DFT results

Formula & Space group & Theory & Result \\
\hline
BaEu$_4$Cd & P4/mmm, tetragonal & PBEsol & c$_{13}$ 14.14 GPa; c$_{33}$ 22.56 GPa; c$_{44}$ 16.91 GPa; largest local spin magnetic moment μ$_{spin}$ 7.329 Bohr magnetons; Voigt-Reuss-Hill Poisson ratio ν$_{VRH}$ 0.230; aggregate compressional wave velocity V$_P$ 2.283 km s⁻¹ \\
RbNa$_2$BN$_2$ & I4/mmm, tetragonal & PBEsol+D3(BJ) & c$_{13}$ 38.68 GPa; c$_{33}$ 79.07 GPa; c$_{44}$ 9.87 GPa; Voigt-Reuss-Hill Poisson ratio ν$_{VRH}$ 0.337; aggregate compressional wave velocity V$_P$ 5.010 km s⁻¹; polycrystalline transverse sound velocity 2.486 km s⁻¹ \\
SrPtGe$_2$ & R$\bar{3}$m, rhombohedral & PBEsol & c$_{13}$ 44.73 GPa; c$_{33}$ 81.61 GPa; c$_{44}$ 38.94 GPa; isotropically averaged Drude plasma energy 4.580 eV; intraband plasma frequency ω$_p$ (E ∥ ab) 4.995 eV; intraband plasma frequency ω$_p$ (E ∥ c) 3.609 eV \\
CaHfN$_2$ & I$\bar{4}$2d, tetragonal & PBEsol & c$_{13}$ 99.34 GPa; c$_{33}$ 77.63 GPa; c$_{44}$ 62.76 GPa; Voigt-Reuss-Hill Poisson ratio ν$_{VRH}$ 0.355; aggregate compressional wave velocity V$_P$ 4.339 km s⁻¹; polycrystalline transverse sound velocity 2.058 km s⁻¹ \\
AgAl$_2$AsSe$_2$ & I$\bar{4}$m2, tetragonal & PBEsol & c$_{13}$ 53.95 GPa; c$_{33}$ 90.02 GPa; c$_{44}$ 25.65 GPa; Voigt-Reuss-Hill Poisson ratio ν$_{VRH}$ 0.344; aggregate compressional wave velocity V$_P$ 4.536 km s⁻¹; polycrystalline transverse sound velocity 2.213 km s⁻¹ \\
MoRuNi$_2$ & I$\bar{4}$m2, tetragonal & PBEsol & c$_{13}$ 226.4 GPa; c$_{33}$ 410.7 GPa; c$_{44}$ 140.2 GPa; isotropically averaged Drude plasma energy 4.340 eV; intraband plasma frequency ω$_p$ (E ∥ ab) 4.268 eV; intraband plasma frequency ω$_p$ (E ∥ c) 4.480 eV \\
MgRh$_2$Al & P4/mmm, tetragonal & PBEsol & c$_{13}$ 102.1 GPa; c$_{33}$ 243.8 GPa; c$_{44}$ 101.3 GPa; isotropically averaged Drude plasma energy 5.981 eV; intraband plasma frequency ω$_p$ (E ∥ ab) 6.099 eV; intraband plasma frequency ω$_p$ (E ∥ c) 5.739 eV \\
NaLiAl$_2$Se$_4$ & I$\bar{4}$, tetragonal & PBEsol & c$_{13}$ 30.90 GPa; c$_{33}$ 31.78 GPa; c$_{44}$ 20.10 GPa; Voigt-Reuss-Hill Poisson ratio ν$_{VRH}$ 0.345; aggregate compressional wave velocity V$_P$ 3.835 km s⁻¹; polycrystalline transverse sound velocity 1.864 km s⁻¹ \\
MgCd$_3$Hg$_2$S$_6$ & P3m1, trigonal & N12 & c$_{13}$ 41.29 GPa; c$_{33}$ 92.91 GPa; c$_{44}$ 16.44 GPa; Voigt-Reuss-Hill Poisson ratio ν$_{VRH}$ 0.355; aggregate compressional wave velocity V$_P$ 3.941 km s⁻¹; polycrystalline transverse sound velocity 1.869 km s⁻¹ \\
Ru2Ni & I4/mmm & SOGGA & c$_{13}$ 225.2 GPa; c$_{33}$ 399.2 GPa; c$_{44}$ 199.1 GPa; isotropically averaged Drude plasma energy 6.764 eV; intraband plasma frequency ω$_p$ (E ∥ ab) 7.359 eV; intraband plasma frequency ω$_p$ (E ∥ c) 5.381 eV \\
LiCuSc$_2$Se$_4$ & I$\bar{4}$2m, tetragonal & PBEsol & c$_{13}$ 41.57 GPa; c$_{33}$ 52.48 GPa; c$_{44}$ 10.86 GPa; Voigt-Reuss-Hill Poisson ratio ν$_{VRH}$ 0.409; aggregate compressional wave velocity V$_P$ 3.815 km s⁻¹; polycrystalline transverse sound velocity 1.494 km s⁻¹ \\
zirconium germanate & I4$_1$/amd, tetragonal & PBEsol & c$_{13}$ 142.4 GPa; c$_{33}$ 436.3 GPa; c$_{44}$ 85.93 GPa; Voigt-Reuss-Hill Poisson ratio ν$_{VRH}$ 0.319; aggregate compressional wave velocity V$_P$ 7.690 km s⁻¹; polycrystalline transverse sound velocity 3.964 km s⁻¹ \\